Simulation summary

r²SCAN gives SrNi₂Sb₂ (P4/nmm) an interband ε2 (0.5 eV) of 54, an interband ε2 (0.75 eV) of 38, an interband ε2 (1 eV) of 23, an interband ε2 (1.25 eV) of 15, an interband ε2 (1.5 eV) of 11 and an interband ε2 (2 eV) of 8.2.